When a surface Mo atom (bonded to 10 Mo, and to Si of the adsorbate; level with the adsorbate-free surface's top heavy atom; one of 2 alike) beside reacted SiH2 (split into SiH (on Mo) and H (on Mo)) on bare Mo(110) slab (adsorbed at a surface density of 0.89 × 10¹⁴ per cm²) is calculated with r2SCAN on r2SCAN+rVV10 geometries (remark: other products may be lower), the Bader charge of Mo (ground state) is -0.02 e, the Bader charge of Mo (with the core hole, counting its charge) is -0.51 e and the range of the initial-state Mo 3d5/2 shifts over the like atoms (highest less lowest) is 0.22 eV.
When a single Ru adatom on Ir(110) is calculated with r2SCAN+rVV10 (remark: this method missed its lab check on barriers; functionals disagree on its spin; the slab's magnetism may be an artefact), the hopping diffusion barrier in the second easiest direction is 1.644 eV.
When Cu at the (11-24)[1-100] symmetric tilt grain boundary in hcp Ru (on Ru sites, solute coverage 1.55 atoms/nm²) is calculated with PBEsol + Landauer transport (remark: the same calculation in r2SCAN missed its lab check on pure metals' clean boundaries; may not be converged), the specific resistance added to the clean boundary's is -0.054 fΩ m², the specific resistance is 0.687 fΩ m², the mean electron reflection probability is 54.7 % and the Landauer conductance per area is 0.7957 ×10¹⁵ S/m².
When an O atom (bonded to 1 In, 1 Ga and 1 Zn; 3.67 Å from the defect) at interstitial H (charge +1; as a hydroxyl; nearest metals In at 2.4 Å, In at 2.6 Å, Ga at 2.6 Å, Ga at 2.6 Å and Zn at 2.7 Å) in amorphous 3:2:1 indium-gallium-zinc oxide is calculated with r2SCAN (remark: such values missed their lab check; a learned potential made the glass; the sign means little, as η is near 1), the quadrupole coupling C_Q of ¹⁷O is -5.04 MHz and the field-gradient asymmetry η is 0.91.
When gaseous FeOF2 (name: difluorooxoiron) is calculated with ωB97M-V//ωB97X-D3(BJ), the change in the anion's energy on relaxing from the neutral's geometry is -0.55 eV.
We ran one-shot HSE06 on r2SCAN+rVV10 orbitals and geometries on an unsupported 6-cation-layer slab model of the (11-20) surface of α-Ga2O3 (corundum, R-3c) (indexing cell 5.0 Å × 5.0 Å × 13.4 Å, H2O uptake of 2 per 39 Å² per side) (remark: not checked against measurements; sensitive to the arrangement of H) and found that its change in ionisation energy from the bare film (from the bulk band edge, mean of both faces) is -1.77 eV.
We ran optB88-vdW//rev-vdW-DF2 on the surface reaction IrHF5_ads → IrF5_ads + H_ads on IrAl(110), Al/Ir termination (remark: this method puts whole depositions too far uphill) and found that its reaction energy (each species adsorbed separately) is -0.94 eV.
We ran ωB97M-V//ωB97X-D3(BJ) on gaseous ReBr5 (name: rhenium pentabromide) and found that its ground-state spin multiplicity is 3.
We ran r2SCAN on nitrogen substituting for oxygen in amorphous indium gallium zinc oxide (In:Ga:Zn = 1:4:1) (charge +1, as N bonded to an O, with O bonded to Ga at 1.96 Å, In at 2.35 Å, and N bonded to Ga at 1.95 Å, Zn at 1.98 Å, Ga at 1.98 Å) (remark: a learned potential made the glass) and found that its O-N bond length is 1.542 Å, its highest harmonic wavenumber of the defect's atoms, with the host held is 740 cm-1, its Bader charge of that O is -0.86 e and its Bader charge of that N is -0.92 e.
We ran r2SCAN on r2SCAN+rVV10 geometries on the W_Nb defect at the (11-20) 180° domain wall in R3c LiNbO3 (on the Y wall with the defect in charge state +1 at (0, 0, 0) of the paraelectric parent's rhombohedral cell, one defect every 82 Å² of wall) (remark: not checked against measurements; uncorrected for its images' field, which can attract the wall) and found that its binding energy to the wall (positive if they attract) is 0.003 eV and its size of its energy difference between the two domains is 0.002 eV.
We ran HSE06 (partly with r2SCAN force constants) + T-matrix and Boltzmann transport on a substitutional Na impurity at the Al site in wurtzite aluminum nitride (space group P63mc, #186) ([defect] = 1×10²⁰ cm⁻³, q = -2, ignoring scattering from mobile carriers) (remark: the same calculation in r2SCAN missed its lab check on dopants that give free carriers; the defect's scattering is probably a little low) and found that its lattice thermal conductivity at 300 K (perpendicular to c) is 179 W/(m K) and its lattice thermal conductivity at 300 K (along c) is 166 W/(m K).
When H substituting for O in a Mo(110)/monoclinic HfO2(010)/Mo(110) stack (N = 9.4×10¹³ cm⁻², 1.8 Å from the electrode's outermost plane at interface 1, site with 2 Hf and 2 Mo bonds) is calculated with PBEsol (remark: one site in one model; the defect moves or rebonds away from this site; only its sign was checked against measurements), the shift of the electron barrier (positive if the effective work function rises) is 0.01 eV.
When the etch step (*N)3SiF + HF(g) + HF(g) → (*N)2SiF2 + *NH + HF(g) (HF breaking the Si-N back bond, with a second HF as the proton's relay) on amorphous Si3N4 with 4.3 NH2 and 4.3 NH per nm² (at the Si that starts bonded to F at 1.61, N at 1.74, N at 1.74 and N at 1.75 Å, whose 1.74 Å bond breaks, 1.16 nm² cell) is calculated with r2SCAN+rVV10 (remark: one patch of a glass that a learned potential made; one site of one small amorphous model; the surface is metastable, as it has a lower form), the highest occupied level of the slab (before the step, relative to vacuum) is -4.72 eV and the lowest unoccupied level of the slab (before the step, relative to vacuum) is -0.86 eV.
When a Si self-interstitial in diamond cubic silicon (space group Fd-3m, #227) (charge state -1, C_2v symmetry) is calculated with HSE06 at r2SCAN's lattice, the bond length Si-Si (the shortest at the defect, 64-site cell, one k-point) is 2.266 Å.
We ran HSE06 on r2SCAN+rVV10 geometries on a slab model of the orthorhombic Pbcn HfO2 (100) surface (free-standing, 6 cation layers) (indexing cell: 4.9 × 5.7 × 5.2 Å, in-plane lattice: relaxed, reference area: as cut, surfaces: bare) (remark: not checked against measurements; the k-mesh can miss a band edge) and found that its ionisation energy (mean of both faces) is 8.61 eV, its electron affinity (mean of both faces) is 2.81 eV and its calculated band gap (counting any surface states) is 5.80 eV.
When Ti (single atom) / free-standing 1L h-BN with tetravacancy (1 N + 3 adjacent atoms missing) (at its adsorption site) is calculated with r2SCAN+rVV10 (remark: this method missed its lab check), the distance from the sheet's mid-plane is 0.00 Å.
We ran ωB97X-D3(BJ) on gaseous IrBr (name: iridium monobromide) and found that its Ir-Br distance is 2.308 Å.
When a free-standing (100) film of 6 cation layers cut from brookite (Pbca) TiO2 (indexed on a 9.2 × 5.4 × 5.1 Å cell, with 3 HF taken up on each face per 28 Å² cell) is calculated with r2SCAN+rVV10 (remark: not checked against measurements), the change from the bulk in the spacing between cation layers 1 and 2 (counted from the surface, mean of both faces) is 0.6 %, the change from the bulk in the spacing between cation layers 2 and 3 (counted from the surface, mean of both faces) is 0.1 % and the change from the bulk in the spacing between cation layers 3 and 4 (counted from the surface, mean of both faces) is 0.1 %.
When the SOCl + O channel of gas-phase SO2Cl dissociation is calculated with B2GP-PLYP-D3(BJ)//ωB97X-D3(BJ) (remark: not checked against measurements), the bond dissociation energy at 0 K is 3.55 eV.
When the gas-phase reaction LaCp2Ph → LaCp2 + Ph is calculated with PBE0-D3(BJ), the La-C distance to the leaving ligand in the reactant is 2.447 Å, the total Wiberg-Mayer bond order to the leaving ligand is 0.77, the relaxed force constant of the bond that breaks is 136 N/m, the Bader charge on the leaving ligand in the reactant is -0.63 e and the electronic dissociation energy to unrelaxed fragments is 340 kJ/mol.
We ran r2SCAN with semicore states on a Zn atom (bonded to 5 O at 1.95 to 2.48 Å) in amorphous 1:1:4 indium-gallium-zinc oxide (pristine, quenched model 4) (remark: such values missed their lab check; a learned potential made the glass; the sign means little, as η is near 1) and found that its quadrupole coupling C_Q of ⁶⁷Zn is 11.2 MHz.
We ran r2SCAN on interstitial B at the coincidence interface of tetragonal MoSi2(110) with Ti-terminated TiN(111) (one solute atom per 0.71 nm², matched at 4:9 surface cells, rotated by 0.1°, TiN strained by 0.9% and 0.6%) (remark: not checked against measurements; an idealized interface, with no sites tried inside the TiN; the conductor would break within itself first) and found that its free-surface segregation energy from an interstitial site in bulk MoSi2 (negative if bound) (solute on the MoSi2 fracture surface) is -1.90 eV.
When the H interstitial in wurtzite beryllium oxide (space group P63mc, #186) (q = -1, defect density 1×10²⁰ cm⁻³, without phonon-carrier scattering, orientational average) is calculated with r2SCAN + T-matrix and Boltzmann transport (remark: this method missed its lab check on dopants that give free carriers; the defect's scattering is probably a little low), the lattice thermal conductivity at 300 K (free paths limited by boundaries to 20 nm) is 43.0 W/(m K), the lattice thermal conductivity at 300 K (free paths limited by boundaries to 100 nm) is 91.8 W/(m K) and the lattice thermal conductivity at 300 K (free paths limited by boundaries to 1000 nm) is 150 W/(m K).
When SiFCH3/δ-Ni2Si(100) (Ni-terminated, axes b < a < c) is calculated with rev-vdW-DF2, the shortest bond from adsorbate C to surface Ni is 2.26 Å, the shortest bond from adsorbate H to surface Ni is 1.82 Å, the shortest bond from adsorbate Si to surface Ni is 2.20 Å, the shortest bond from adsorbate Si to surface Si is 2.88 Å, the longest C-H bond length within the adsorbate is 1.14 Å and the C-Si bond length within the adsorbate is 1.91 Å.